DFT results

compound	case	method	remark	log10 of the zero-point-corrected forward rate per second (at 125 °C)	log10 of the zero-point-corrected forward rate per second (at 400 °C)	log10 of the zero-point-corrected reverse rate per second (at 125 °C)	log10 of the zero-point-corrected reverse rate per second (at 400 °C)
near-interface Ga dangling bond with three N back-bonds at SiO₂ on both polar faces of GaN	0.7 Å into the GaN from interface 1, the Ga face, (0001), of GaN against SiO2, total charge 0, reaction: among the atoms of Ga-H + HCl, a step that breaks Ga-H and O-H and forms Ga-Cl and H-H	HISS + transition-state theory with a kT/h prefactor	one path at one site in one model; a more direct path may be much lower; not checked against measurements	8.2	10.4	6.6	9.4